Formula; Space group; Case; Functional; Lowest optical phonon at the zone centre (negative if imaginary) [cm⁻¹]
ordered Na0.5Li0.5AuPbTe2; P2, monoclinic; uniaxial strain ∥ [100]: -3%; r2SCAN; 17.44
rock-salt titanium monocarbide; Fm-3m, cubic; uniaxial strain ∥ [111]: +1%; r2SCAN; 502.4
Ba2PtO4; Pbam; -; SevenNet-l3i5 (machine-learned potential); 50.11
NbOClBr2; C2, monoclinic; uniaxial strain ∥ [100]: -0.8%; rVV10; 40.29